cubic GaN with 30% cubic AlN, doped with 10^16 cm⁻³ Mg, grown at 800 °C with anion share 1 and 10^0 bar of hydrogen
functional: VASP (PBEsol with hybrid band edges)
remark: hydrogen from H2 or its compound with the anion, whichever gives it the lower chemical potential
acceptor level measured from the valence-band edge: 0.222 eV

WC gate on 2-nm-thick HfO<sub>2</sub> and 0.4-nm-thick SiO<sub>2</sub> with a capping plane containing 1 Sc and an oxygen plane containing 3 N
functional: Tsu-Esaki tunnelling with the PBEsol/HSE06 barrier and PBEsol band mass
log₁₀ of the leakage current density through the gate stack: -3.33 A/cm²

cubic ordered Cs<sub>0.25</sub>K<sub>0.75</sub>F (Pm-3m)
functional: r2SCAN
atomic volume: 21.5 Å3/atom

orthorhombic AlSbO<sub>4</sub> (Cmmm), (010) slab
functional: HSE06, with the vacuum from r2SCAN+rVV10
ionization energy (HSE06): 9.03 eV
hybrid-functional (HSE06) electron affinity at the most stable facet: 5.56 eV

ScPtIn (P-62m)
functional: r2SCAN
atomic volume: 19.4 Å3/atom

Th2Ni5Ru3P (Amm2)
functional: PBE
ρ: 10.59 g/cm^3
energy above the convex hull of competing phases: 57 meV atom⁻¹
cohesive energy E<sub>c</sub>: 5.94 eV/atom
N(E<sub>F</sub>): 0.94 per eV per atom

cubic Cu<sub>7</sub>Ga (Fm-3m)
functional: r2SCAN
atomic volume: 11.8 Å3/atom

strained Ru/Ni<sub>3</sub>/Re<sub>1</sub>/Ag<sub>1</sub> heterostructure (ε = +2.5%)
functional: PBEsol
areal strain energy of the magnetic and capping films: 2.33 J/m²

GaInAs<sub>2</sub> on +0.8%-strained Ga<sub>3</sub>InAs<sub>4</sub> (cation first)
functional: our DFT code (PBE)
remark: positive if it keeps its carrier in the second material
valence-band discontinuity ΔE<sub>V</sub>: -0.0428 eV
conduction band offset (CBO): -0.0633 eV

BaLa2Cu6 (P6/mmm)
functional: r2SCAN
ρ: 6.68 g/cm^3
energy above the convex hull of competing phases: 24 meV atom⁻¹
cohesive energy E<sub>c</sub>: 3.82 eV/atom
N(E<sub>F</sub>): 0.67 per eV per atom

triclinic Cs<sub>10</sub>Cd<sub>2</sub>O<sub>7</sub> (P-1)
functional: r2SCAN
atomic volume: 29.6 Å3/atom

LaPtIn (P-62m)
functional: r2SCAN+rVV10
ρ: 10.50 g/cm^3
energy above the convex hull of competing phases: -64 meV atom⁻¹
cohesive energy E<sub>c</sub>: 5.43 eV/atom
N(E<sub>F</sub>): 0.77 per eV per atom

monoclinic Li<sub>2</sub>SnSe<sub>3</sub> (Cc)
functional: r2SCAN+rVV10
formation energy: -0.95 eV/atom

crystal of CuBr grown at anion share 1 and a temperature of 100 °C, with lithium doping of 10^16 per cm³
functional: VASP (PBEsol with hybrid band edges)
log10 of the p-type carrier density in 1/cm³: 15.26
acceptor level measured from the valence-band edge: 0.238 eV
log10 of the number of compensating elementary charges per cm³: 18.44
supersaturation Δμ: -0.434 eV

Ga2TiO5 (Cmcm)
functional: DD-r2SCANH with spin-orbit coupling
computed energy band gap: 5.53 eV

PoOCl2 (P2_1/m)
functional: r2SCAN+rVV10
net magnetic moment μ: 0.00 μ_B/atom

GaSb, doped with 10^20.15 cm⁻³ Zn, grown at 700 °C with anion share 0.75
functional: HSE (33% exact exchange) defect energies in mass action
remark: in holes, at the solubility limit
base-10 logarithm of the doping limit per cm³: 20.53

oxygen-bridged dimer NC–Si–O–Si(NH)–Br at an applied strain of +1.5%
functional: r2SCAN ΔSCF with a full core hole
N 1s core-level shift: -0.84 eV
shift in 2p binding energy of the Si atom on the right: 1.70 eV

rhombohedral Ag<sub>2</sub>BiTaO<sub>6</sub> (R3)
functional: r2SCAN
net magnetic moment μ: 0.00 μ_B/atom

rhodium with successive overlayers of Ni<sub>2</sub>, Co<sub>1</sub>, Re<sub>1</sub>, Au<sub>1</sub> and Ag<sub>1</sub> (strain +0.8%)
functional: spin-polarised PBEsol
WF: 4.89 eV
W<sub>sep</sub> of the cap: 6.73 J/m²

rhombohedral RbTl(IO<sub>3</sub>)<sub>2</sub> (R3m)
functional: r2SCAN
ρ: 5.71 g/cm^3
energy above the convex hull of competing phases: 0 meV atom⁻¹
cohesive energy E<sub>c</sub>: 3.02 eV/atom

tetragonal K<sub>2</sub>CdGeO<sub>4</sub> (I-4)
functional: r2SCAN
formation energy: -1.76 eV/atom

SrRh2P2 (I4/mmm)
functional: PBE
atomic volume: 18.6 Å3/atom

Li2ZrCl6 (R-3)
functional: HSE06
computed energy band gap: 4.83 eV